LiWO4H in P-1 by a learned potential, harmonic, on a structure that the potential relaxed and DFT didn't -> minimum optical mode frequency at Γ from a machine-learning force field (MLFF, imaginary modes negative) 86 cm⁻¹, ω_max(Γ) (MLIP, no LO-TO splitting) 3403 cm⁻¹, phonon ω_min over cell-doubling q (ML potential, < 0 if imaginary) 24 cm⁻¹, largest imaginary phonon frequency from a machine-learning potential (given as negative, 0 if none) -23 cm⁻¹, phonon ω_max (MLIP) 3507 cm⁻¹
potassium telluride K4Te3 in R-3m by a learned potential, harmonic, on a structure that the potential relaxed and DFT didn't -> minimum optical mode frequency at Γ from a machine-learning force field (MLFF, imaginary modes negative) 34 cm⁻¹, ω_max(Γ) (MLIP, no LO-TO splitting) 132 cm⁻¹, phonon ω_min over cell-doubling q (ML potential, < 0 if imaginary) 21 cm⁻¹, largest imaginary phonon frequency from a machine-learning potential (given as negative, 0 if none) 0 cm⁻¹, phonon ω_max (MLIP) 156 cm⁻¹, average phonon frequency from a machine-learning interatomic potential 93 cm⁻¹